{"compound": "Ag2TiS3", "space_group": "Cmc21", "system": "in the Ag2GeS3 lattice", "method": "HSE06", "calculated VBM–CBM gap [eV]": 1.53}
{"compound": "TaCu3", "space_group": "Pmmn", "method": "HSE06", "calculated VBM–CBM gap [eV]": 0.00}